compound; space group; system; method; remark; result
interstitial H near the interface of SiO2 on Ge(001); -; 1.0 Å into the amorphous SiO2 from interface 2, bonded to 1 O at charge +1, bonded to 1 O at charge -1; HSE; "one site in one model; the H stays a proton, with its electrons on the stack's own atoms; this method missed its lab check"; "transition level above valence band of Ge (+1/0) 0.43 eV; transition level below conduction band of Ge (+1/0) 0.23 eV; transition level above valence band of amorphous SiO2 (+1/0) 4.17 eV; transition level below conduction band of amorphous SiO2 (+1/0) 3.30 eV"
(0001) face of β-Si₃N₄ bearing 6.0 NH₂ and 6.0 NH per 100 Å²; -; "reaction N-GaEt2* + NH3 + NH3 → N-GaEt(NH2)* + C2H6 + NH3 (co-reactant's ligand exchange; following N-H* + GaEt3 → N-GaEt2* + C2H6; the grafted Ga is bonded to one N and one NH2 of the surface), A_cell = 1.50 nm²"; HSE06-D3(BJ)//r2SCAN+rVV10; other bonds change too; "theoretical gap of the thin slab with its surface states (after the step, with any gaseous product gone) 4.05 eV; highest occupied level of the slab (after the step, with any gaseous product gone, relative to vacuum) -4.86 eV; lowest unoccupied level of the slab (after the step, with any gaseous product gone, relative to vacuum) -0.81 eV"
gaseous AlF3(py); -; name: trifluoro(pyridine)aluminium; binary-encounter-Bethe (BEB) theory on G0W0 levels//ωB97X-D3(BJ); not checked against measurements; "electron-impact ionization rate coefficient (Maxwellian electrons, kT = 2 eV) 1.5e-16 m³/s; electron-impact ionization rate coefficient (Maxwellian electrons, kT = 3 eV) 1.7e-15 m³/s; electron-impact ionization rate coefficient (Maxwellian electrons, kT = 5 eV) 1.5e-14 m³/s; electron-impact ionization rate coefficient (Maxwellian electrons, kT = 10 eV) 9.5e-14 m³/s"
antipolar orthorhombic (Pbca) ZrO2 with Ga on 6.25% of the cation sites and compensating vacancies on 1.56% of the O sites; -; clamped to the polar phase's (001) plane at -2% biaxial strain, in its own lowest orientation, one quasi-random Zr30Ga2O63 cell; GGA-PBEsol; not checked against measurements; energy relative to the polar Pca21 film -22.1 meV per formula unit
initially bare GaAs(110), after adsorbing 4.4 O per nm²; -; reaction 1/2 O2(g) → O(surface), 1.35 nm² cell; rev-vdW-DF2//r2SCAN+rVV10; "r2SCAN+rVV10 missed its lab check on metals; a rebuilt layer, which a real surface needn't reach"; "mean reaction energy (from zero up to this coverage) -2.50 eV; mean reaction energy (from 2.2 per nm² up to this coverage) -2.49 eV"
indium gallium oxide (amorphous, 2 In per 1 Ga); -; In atom (bonded to 5 O at 2.09 to 2.22 Å), quenched sample no. 4, free of defects; r²SCAN; "such values missed their lab check, which had only other elements; a learned potential made the glass"; "quadrupole coupling C_Q of ¹¹⁵In 133 MHz; field-gradient asymmetry η 0.07"
clean TiN(100) slab; -; band of the Ti-Cl stretch of Cl bonded to Ti (one mode per cell) at the reacting site after the step HfCl4 → HfCl3* + Cl*, 1.2 nm² per periodic cell; r2SCAN+rVV10; "the product may have lower forms; less sure, as it couples to atoms that were held"; share of the named motion in the band 77 %
B-niobium pentoxide; -; Fe interstitial defect; r²SCAN; a lower state may be missing; "local moment on the Fe atom (charge +3, in its PAW sphere) 4.03 μB; local moment on the Fe atom (charge +2, in its PAW sphere) 3.64 μB; local moment on the Fe atom (charge +1, in its PAW sphere) 3.37 μB; local moment on the Fe atom (charge 0, in its PAW sphere) 3.22 μB"
polar Pca2₁ phase of ZrO₂ with 6.25 cat.% In and compensating vacancies on 1.56% of O sites; -; (111) film biaxially strained by -2%, one Zr₃₀In₂O₆₃ SQS, P reversal in 32 f.u., lowest path found, path unconstrained; HSE06 on r2SCAN+rVV10 geometries; -; theoretical band gap (at the transition state) 5.0 eV
layered hexagonal (held flat) GaN with Zn on 8.33% of the cation sites and Zr on 8.33% of the cation sites; -; clamped to the wurtzite phase's (0001) plane at 0% biaxial strain, one quasi-random Ga40Zn4Zr4N48 cell; r²SCAN; not checked against measurements; "lattice constant a 3.231 Å; lattice constant c 5.069 Å"
α-quartz SiO2; P3221; interstitial Ir, charge +3, atom: Si with 4 O at 1.56 to 1.71 Å, 2.8 Å from the defect; r²SCAN; -; "Bader charge of Si (ground state) 3.22 e; change in the Bader charge of Si (from the perfect crystal) -0.01 e"
indium zinc oxide (amorphous, 1 In per 3 Zn); -; "Zn atom (neighbours O at 1.93, 1.98, 2.02 and 2.04 Å; nearest metal Zn at 2.91 Å; 2.23 Å from the defect) at interstitial H (charge +1; as a hydroxyl; nearest metals Zn at 2.2 Å, Zn at 2.5 Å, In at 2.7 Å, In at 2.8 Å and Zn at 2.8 Å)"; r²SCAN; "not checked against measurements; a learned potential made the glass; without the cell's charged background, about 0.2 eV higher per unit of positive charge; with the core hole its sign may differ"; "initial-state Zn 1s binding-energy shift (relative to its element's mean in the defect-free film) 0.29 eV; initial-state Zn 1s binding-energy shift (relative to the same atom without the defect) 0.30 eV"
vanadium disilicide; #180; O interstitial defect, another low-energy site, O with 2 Si and 1 V neighbors, 1.39 Å from the nearest ideal Si lattice position; r²SCAN; -; "Bader charge of O -1.67 e; Bader volume of O 9.4 Å³"
dissociation of adsorbed Al(CH₂CHCH₂)(N(CH₃)₂) into adsorbed Al(CH₂CHCH₂) and adsorbed N(CH₃)₂ on Al-terminated Ni₂Al₃(101̄1); -; -; rev-vdW-DF2; this method missed its lab check; activation barrier from the adsorbed reactant 0.81 eV
wurtzite gallium nitride; #186; Ti interstitial defect, charge +4, atom: N with 1 Ti at 1.82 Å and 3 Ga at 2.03 to 2.07 Å, 1.8 Å from the defect; r2SCAN ΔSCF; such values missed their lab check; "core-level N 1s binding-energy shift (relative to the perfect crystal) 2.06 eV; initial-state part of the N 1s shift (relative to the perfect crystal) 2.37 eV; final-state (screening) part of the N 1s shift (relative to the perfect crystal) -0.31 eV"
a-Si₂N₂O (1.7 NH₂ nm⁻², 3.4 OH nm⁻², 3.4 NH nm⁻²); -; "etch step (*NH)(*O)SiF2 + HCl(g) → (*O)SiClF2···*NH2 (HCl adding across the Si-N back bond; once the site has reacted with 1 HF), Si–F = 1.58/1.60 Å, Si–O = 1.62 Å and Si–N = 1.68 Å at the reacting Si before the step, 1.18 nm² supercell"; transition-state theory on HSE06-D3(BJ)//r2SCAN+rVV10; "r2SCAN+rVV10 missed its lab check on barriers; a higher saddle may lie on the way; a proton is already shared or passed in the adsorbed state; its edge-sharing tetrahedra may be unusually reactive; one patch of a glass that a learned potential made; one site of one small amorphous model; other bonds change too; the saddle covers only a later part of the step; the surface is metastable, as it has a lower form"; "log10 of the rate constant of crossing the barrier in s⁻¹ (from the adsorbed state, 25 °C) -1.4; log10 of the rate constant of crossing the barrier in s⁻¹ (from the adsorbed state, 250 °C) 4.6; log10 of the rate constant of crossing the barrier in s⁻¹ (from the adsorbed state, 600 °C) 7.8"
adsorbed W monomer at a type-B step (triangular microfacet) on Al(111); -; -; RPBE; "the same calculation in r2SCAN+rVV10 missed its lab check on barriers; the adatom is metastable, as it's lower once it enters or rearranges the surface; it may sink or react before it hops; the adatom is partly embedded, or the surface buckles under it"; hopping barrier along the step's foot 0.293 eV
amorphous In-Zn oxide (In:Zn = 1:2); -; O atom (bonded to 2 In and 2 Zn at 1.99 to 2.29 Å), defect-free, quenched sample 6; HSE06 on r2SCAN geometries; "such values missed their lab check; a learned potential made the glass; the sign means little, as η is near 1"; quadrupole coupling C_Q of ¹⁷O 0.94 MHz
GaAlSb2; P-4m2; Fe on Al's site, an ordered alloy; DD-RSH-CAM; "spin-orbit coupling matters here, and is left out; may be too deep; less sure for a partly filled d or f shell; this method missed its lab check"; "transition level above valence band (0/-1) 0.20 eV; transition level below conduction band (0/-1) 0.97 eV"
gallium zinc oxide (amorphous, 5 Ga per 1 Zn); -; "Ga atom (bonded to 4 O; 2.48 Å from the defect) at an O vacancy (charge +2; the missing O was bonded to 3 Ga and 1 Zn; nearest metals Zn at 2.3 Å, Ga at 2.4 Å, Ga at 2.5 Å, Ga at 2.6 Å and Ga at 3.2 Å)"; LAK on r2SCAN geometries; "such values missed their lab check; a learned potential made the glass; includes a lasting rearrangement of the glass"; quadrupole coupling C_Q of ⁷¹Ga -17.1 MHz
germanium-doped γ-InSe, R3m, with Ge substituting for 3.12% of the In atoms (5.3×10²⁰ /cm³); -; bulk van der Waals crystal, ordered neutral dopants on the site next to 3 Se and 1 In in the layer's upper half along z, lattice fixed at undoped-host r2SCAN+rVV10 values, 3m site, without spin-orbit coupling; LAK on r2SCAN+rVV10 geometries; "not checked against measurements; another form is close in energy, and other methods may prefer it"; "shift of the valence band edge on doping (aligned at the host's cores) -0.016 eV; spectral weight kept by the valence band edge 99 %; share of the valence band edge on Ge 0.5 %; spin splitting of the valence band edge (minority minus majority) 0.016 eV"
amorphous oxide with a metal composition of In:Ga:Zn = 5:1:6; -; "O atom (bonded to 1 In, 1 Ga and 1 Zn; 2.97 Å from the defect) at an O vacancy with one H 2.1 Å away (charge -1; as H on metal; the missing O was bonded to 2 In and 2 Zn; the metals nearest to the vacant site are In at 1.4 Å, Zn at 2.2 Å, Zn at 2.6 Å, Zn at 2.7 Å and In at 2.7 Å)"; HSE06 on r2SCAN geometries; "such values missed their lab check; a learned potential made the glass; the structure isn't a minimum in HSE06; it may ionize in a larger cell; metals trap two of the electrons, and in HSE06 such forms are almost never as stable as charge +1"; quadrupole coupling C_Q of ¹⁷O 3.96 MHz
intermediate in the aqueous oxidation of the Si-Si bond of SiH-Si at a corner of a ten-atom cage cut from silicon and capped with H, as on a (111) face (a cluster model of silicon) by H2O2 with F⁻; -; "3 further explicit waters, etchant at 1 mol/L, its parts already together, multistep oxidation; at this point: with the bond whole"; ωB97M-V/SMD//B3LYP-D4; -; "Si-Si Wiberg bond order (bond to the leaving group) 0.91; intrinsic atomic orbital charge on the central Si -0.02 e; intrinsic atomic orbital charge on the leaving Si 0.53 e"
conversion of adsorbed CH₃CH₂I to adsorbed CH₂CH₂I plus adsorbed hydrogen on Ru(0001) covered beforehand by 1.3 hfac per nm²; -; 1.59 nm² cell, hfac: hexafluoroacetylacetonate; r2SCAN+rVV10//rev-vdW-DF2; "the same calculation in rev-vdW-DF2 missed its lab check on clean surfaces' barriers; a reactant or product has no intact minimum; the clean surface's cell may differ in width; the clean surface's value is doubtful; further bonds break past the saddle"; energy of the transition state less that on the clean surface, both relative to the gas -0.11 eV